## Sr2LuFeO6 in Fm-3m, (001) in-plane biaxial strain of -1%
TM results
remark: not the ground state
total magnetic moment per atom: 0.30 μB per atom

## Zr3TaSb2As2 in P-6m2
PBEsol results
electronic density of states near the Fermi level (within about 0.4 eV): 0.393 states/eV per atom